Calculated properties

formula & case & method & remark & result \\
\hline
solid Al(C2H6Te)Cl3 (C2H6Te has SMILES C[Te]C) & molecular crystal, space group Pbcm, 4 formula units per primitive cell & rev-vdW-DF2 & this method missed its lab check on differences between like compounds; melting and decomposition are ignored; this method overstates metal-organics' vapor pressures, on average over tenfold; this functional's sublimation energies depend on the pseudopotentials & decadic logarithm of the saturation pressure p_sat in Pa at 25 °C -1.3; decadic logarithm of the saturation pressure p_sat in Pa at 50 °C 0.1; decadic logarithm of the saturation pressure p_sat in Pa at 100 °C 2.2; decadic logarithm of the saturation pressure p_sat in Pa at 150 °C 3.8; temperature giving 1 Torr saturation vapor pressure over the solid 370 K \\
solid Ga2(C2H7N2)2H4 (C2H7N2 has SMILES CN(C)[NH-]) & molecular crystal, space group Cc, 2 formula units per primitive cell & r2SCAN+rVV10//rev-vdW-DF2 & the same calculation in rev-vdW-DF2 missed its lab check on differences between like compounds; melting and decomposition are ignored & decadic logarithm of the saturation pressure p_sat in Pa at 25 °C -1.3; decadic logarithm of the saturation pressure p_sat in Pa at 75 °C 1.2; decadic logarithm of the saturation pressure p_sat in Pa at 125 °C 3.0; temperature giving 1 Torr saturation vapor pressure over the solid 371 K \\
solid phase of SiCl₄ & molecular crystal, sp. gr. P21/c, Z(primitive) = 4, assumed isotypic with the Ge analogue & r2SCAN+rVV10//rev-vdW-DF2 & the same calculation in rev-vdW-DF2 missed its lab check on differences between like compounds; melting and decomposition are ignored & decadic logarithm of the saturation pressure p_sat in Pa at -100 °C -0.4; decadic logarithm of the saturation pressure p_sat in Pa at -50 °C 2.6; decadic logarithm of the saturation pressure p_sat in Pa at 0 °C 4.5; decadic logarithm of the saturation pressure p_sat in Pa at 25 °C 5.2; temperature giving 1 Torr saturation vapor pressure over the solid 213 K \\
solid phase of SbBr₃ & molecular crystal, space group Pnma & rev-vdW-DF2 & this method missed its lab check on differences between like compounds; melting and decomposition are ignored; the crystal's bond lengths may be wrong, to judge by measurements; this functional's sublimation energies depend on the pseudopotentials & decadic logarithm of the saturation pressure p_sat in Pa at 25 °C -0.3; decadic logarithm of the saturation pressure p_sat in Pa at 75 °C 1.8; decadic logarithm of the saturation pressure p_sat in Pa at 125 °C 3.3; temperature giving 1 Torr saturation vapor pressure over the solid 357 K \\
solid phase of MoOF₄ & structural motif: chains, space group: P21/c, formula units per primitive cell: 8 & r2SCAN+rVV10//rev-vdW-DF2 & the same calculation in rev-vdW-DF2 missed its lab check on differences between like compounds; melting and decomposition are ignored & decadic logarithm of the saturation pressure p_sat in Pa at -75 °C -6.3; decadic logarithm of the saturation pressure p_sat in Pa at -25 °C -2.1; decadic logarithm of the saturation pressure p_sat in Pa at 25 °C 0.7; temperature giving 1 Torr saturation vapor pressure over the solid 334 K \\
solid Si5H8Cl4 (SMILES Cl[SiH2][Si]([SiH2]Cl)([SiH2]Cl)[SiH2]Cl) & molecular crystal, space group I-4, 1 formula unit per primitive cell & rev-vdW-DF2 & this method missed its lab check on differences between like compounds; melting and decomposition are ignored; a very soft mode may overstate the entropy and pressure; this functional's sublimation energies depend on the pseudopotentials & decadic logarithm of the saturation pressure p_sat in Pa at 25 °C -0.2; decadic logarithm of the saturation pressure p_sat in Pa at 75 °C 2.7; decadic logarithm of the saturation pressure p_sat in Pa at 125 °C 4.9; temperature giving 1 Torr saturation vapor pressure over the solid 336 K \\
solid BiI3 & layered structure, space group R-3, 2 formula units per primitive cell & r2SCAN-D4//rev-vdW-DF2 & the same calculation in rev-vdW-DF2 missed its lab check on differences between like compounds; melting and decomposition are ignored & decadic logarithm of the saturation pressure p_sat in Pa at 25 °C -8.1; decadic logarithm of the saturation pressure p_sat in Pa at 300 °C 2.8; decadic logarithm of the saturation pressure p_sat in Pa at 350 °C 3.7; decadic logarithm of the saturation pressure p_sat in Pa at 400 °C 4.5; temperature giving 1 Torr saturation vapor pressure over the solid 542 K \\
solid Sn2(OiPr)2Cl2 & 2 formula units per primitive cell of the P21/c molecular crystal & rev-vdW-DF2 & this method missed its lab check on differences between like compounds; melting and decomposition are ignored; this method overstates metal-organics' vapor pressures, on average over tenfold; the molecule's bonding changes as it leaves the crystal; this functional's sublimation energies depend on the pseudopotentials & decadic logarithm of the saturation pressure p_sat in Pa at 25 °C -5.6; decadic logarithm of the saturation pressure p_sat in Pa at 125 °C 0.4; decadic logarithm of the saturation pressure p_sat in Pa at 175 °C 2.4; decadic logarithm of the saturation pressure p_sat in Pa at 225 °C 3.9; temperature giving 1 Torr saturation vapor pressure over the solid 442 K \\
solid Sn(tBu)Cl3 & molecular crystal, space group P21/m, 2 formula units per primitive cell & r2SCAN-D4//rev-vdW-DF2 & the same calculation in rev-vdW-DF2 missed its lab check on differences between like compounds; melting and decomposition are ignored; this method overstates metal-organics' vapor pressures, on average over tenfold & decadic logarithm of the saturation pressure p_sat in Pa at 25 °C 2.4; decadic logarithm of the saturation pressure p_sat in Pa at 75 °C 4.2; decadic logarithm of the saturation pressure p_sat in Pa at 125 °C 5.5; temperature giving 1 Torr saturation vapor pressure over the solid 292 K \\
solid Zn(C9H16NO)2 (C9H16NO has SMILES CCCCN=C(C)C=C(C)[O-]) & 2 formula units per primitive cell of the P1̄ molecular crystal & PBE0-D4//rev-vdW-DF2 & the same calculation in rev-vdW-DF2 missed its lab check on differences between like compounds; melting and decomposition are ignored; this method overstates metal-organics' vapor pressures, on average over tenfold & decadic logarithm of the saturation pressure p_sat in Pa at 25 °C -2.3; decadic logarithm of the saturation pressure p_sat in Pa at 125 °C 3.1; decadic logarithm of the saturation pressure p_sat in Pa at 175 °C 4.9; decadic logarithm of the saturation pressure p_sat in Pa at 225 °C 6.3; temperature giving 1 Torr saturation vapor pressure over the solid 376 K \\
solid phase of Ru(C₅H₅)(CO)₂Cl & 4 formula units per primitive cell of the P21/c molecular crystal & PBE0-D4//rev-vdW-DF2 & the same calculation in rev-vdW-DF2 missed its lab check on differences between like compounds; melting and decomposition are ignored; this method overstates metal-organics' vapor pressures, on average over tenfold & decadic logarithm of the saturation pressure p_sat in Pa at 25 °C -0.5; decadic logarithm of the saturation pressure p_sat in Pa at 50 °C 0.8; decadic logarithm of the saturation pressure p_sat in Pa at 100 °C 2.7; decadic logarithm of the saturation pressure p_sat in Pa at 150 °C 4.2; temperature giving 1 Torr saturation vapor pressure over the solid 356 K \\
solid phase of ZnCl₂ & layered, space group P42/nmc, Z = 2 per primitive cell & PBE0-D4//rev-vdW-DF2 & the same calculation in rev-vdW-DF2 missed its lab check on differences between like compounds; melting and decomposition are ignored & decadic logarithm of the saturation pressure p_sat in Pa at 25 °C -11.7; decadic logarithm of the saturation pressure p_sat in Pa at 275 °C -0.3; decadic logarithm of the saturation pressure p_sat in Pa at 325 °C 0.9; decadic logarithm of the saturation pressure p_sat in Pa at 375 °C 1.8; temperature giving 1 Torr saturation vapor pressure over the solid 666 K \\
solid Ni(C10H20N3S2)2 (C10H20N3S2 has SMILES CCN(CC)C(=S)N=C([S-])N(CC)CC) & 2 formula units per primitive cell of the P1̄ molecular crystal & PBE0-D4//rev-vdW-DF2 & the same calculation in rev-vdW-DF2 missed its lab check on differences between like compounds; melting and decomposition are ignored; this method overstates metal-organics' vapor pressures, on average over tenfold; a very soft mode may overstate the entropy and pressure & decadic logarithm of the saturation pressure p_sat in Pa at 25 °C -12.3; decadic logarithm of the saturation pressure p_sat in Pa at 275 °C 3.0; decadic logarithm of the saturation pressure p_sat in Pa at 325 °C 4.5; decadic logarithm of the saturation pressure p_sat in Pa at 375 °C 5.7; temperature giving 1 Torr saturation vapor pressure over the solid 524 K \\
solid Zn(C11H25NPSe)2 (C11H25NPSe has SMILES CC(C)N=P([Se-])(C(C)(C)C)C(C)(C)C) & molecular crystal, space group P21 & r2SCAN-D4//rev-vdW-DF2 & the same calculation in rev-vdW-DF2 missed its lab check on differences between like compounds; melting and decomposition are ignored; this method overstates metal-organics' vapor pressures, on average over tenfold & decadic logarithm of the saturation pressure p_sat in Pa at 25 °C -5.6; decadic logarithm of the saturation pressure p_sat in Pa at 200 °C 2.7; decadic logarithm of the saturation pressure p_sat in Pa at 250 °C 4.1; decadic logarithm of the saturation pressure p_sat in Pa at 300 °C 5.2; temperature giving 1 Torr saturation vapor pressure over the solid 454 K \\
solid Al(C2H6Te)Br3 (C2H6Te has SMILES C[Te]C) & molecular crystal, space group Pbcm, 4 formula units per primitive cell & r2SCAN-D4//rev-vdW-DF2 & the same calculation in rev-vdW-DF2 missed its lab check on differences between like compounds; melting and decomposition are ignored; this method overstates metal-organics' vapor pressures, on average over tenfold & decadic logarithm of the saturation pressure p_sat in Pa at 25 °C 0.1; decadic logarithm of the saturation pressure p_sat in Pa at 75 °C 2.4; decadic logarithm of the saturation pressure p_sat in Pa at 125 °C 4.1; decadic logarithm of the saturation pressure p_sat in Pa at 175 °C 5.4; temperature giving 1 Torr saturation vapor pressure over the solid 342 K \\
solid Al(C3H9As)Cl3 (C3H9As has SMILES C[As](C)C) & molecular crystal, sp. gr. P21/m, Z(primitive) = 2, assumed isotypic with the Ga analogue & r2SCAN+rVV10//rev-vdW-DF2 & the same calculation in rev-vdW-DF2 missed its lab check on differences between like compounds; melting and decomposition are ignored & decadic logarithm of the saturation pressure p_sat in Pa at 25 °C -1.7; decadic logarithm of the saturation pressure p_sat in Pa at 50 °C -0.4; decadic logarithm of the saturation pressure p_sat in Pa at 100 °C 1.8; decadic logarithm of the saturation pressure p_sat in Pa at 150 °C 3.5; temperature giving 1 Torr saturation vapor pressure over the solid 382 K \\